Calculated properties

compound; case; method; remark; total EI cross section (10 eV) [Å²]; total EI cross section (12 eV) [Å²]; total EI cross section (15 eV) [Å²]; total EI cross section (20 eV) [Å²]; total EI cross section (30 eV) [Å²]; total EI cross section (50 eV) [Å²]
gaseous WO2H; name: hydridodioxotungsten; binary-encounter-Bethe (BEB) theory on G0W0 levels//ωB97X-D3(BJ); not checked against measurements; 0.0414; 0.196; 1.02; 2.93; 5.43; 7.57